First-principles data

| formula | symmetry | system | functional | result |
|---|---|---|---|---|
| InAu$_{3}$La$_{2}$ | Fmmm | - | DFT (r2SCAN) | interband part of Im ε(ω) at a photon energy of 3 eV 7.1; interband part of Im ε(ω) at a photon energy of 5 eV 7.2 |
| Al$_{2}$VTa | I4/mmm | - | DFT (r2SCAN) | density of states at the Fermi level 0.46 per eV per atom |
| Cs$_{2}$GeBr$_{5}$F | I4mm | - | r2SCAN+rVV10 | ab-plane effective electron mass 0.45 m_0; electron effective mass m$_{e}$* along the c direction 0.54 m_0 |
| Na3PuO4(OH)2 | Fdd2 | - | DFT (r2SCAN) | nearest-neighbour bond length d(O–H) 0.97 Å; nearest-neighbour bond length d(Pu–O) 1.89 Å; nearest-neighbour bond length d(Na–O) 2.27 Å |
| Ba8As5S | I-4 | - | r2SCAN+rVV10 | formation energy from the elements -1.51 eV/atom |
| CaRu2B2 | C2/c | 99Ru Mössbauer spectrum | DFT (r2SCAN) | Ru IS vs. Ru metal -0.14 mm/s; Ru Mössbauer quadrupole coupling constant e²qQ -0.70 mm/s; principal EFG component V$_{zz}$ at the Ru site -9.06 ×10²¹ V/m²; quadrupole asymmetry parameter for ruthenium 0.67 |
| Ce$_{2}$KSe$_{4}$ | Imma | - | r2SCAN+rVV10 | μ$_{0M}$ 0.050 T; spin polarization at E$_{F}$ 100 % |
| AuRhHf | I4mm | - | DFT (r2SCAN) | resistivity–mean free path product along the worst axis 22.5 ×10⁻¹⁶ Ω m² |
| Zn$_{3}$Ni$_{4}$Si | P4/mmm | - | DFT (r2SCAN) | mean Bader atomic volume of nickel 11.8 Å³; mean Bader atomic volume of zinc 11.4 Å³; mean Bader atomic volume of silicon 9.8 Å³ |
| InMg$_{2}$Ba$_{5}$ | Pbam | - | DFT (r2SCAN) | plasma energy ħω_p 1.26 eV; rms electron group velocity at E$_{F}$ 2.25 ×10⁵ m/s; product of resistivity and mean free path 74.1 ×10⁻¹⁶ Ω m²; smallest principal plasma frequency 0.99 eV; plasma frequency along the direction where it is highest 1.62 eV; resistivity–mean free path product along the best axis 48.8 ×10⁻¹⁶ Ω m² |
| KYCuSe3 | P21/m | - | r2SCAN+rVV10 | K 3p PDOS per atom integrated over occupied states 6.0; occupied K 3p band center relative to the Fermi level -13.22 eV; Y 4d PDOS per atom integrated over occupied states 1.8; Cu 3d PDOS per atom integrated over occupied states 9.6; occupied Cu 3d band center relative to the Fermi level -2.45 eV; Se 4p PDOS per atom integrated over occupied states 4.8 |
| Rh$_{3}$Mn$_{3}$Se$_{8}$ | R-3m | - | DFT (r2SCAN) | formation energy from the elements -0.67 eV/atom |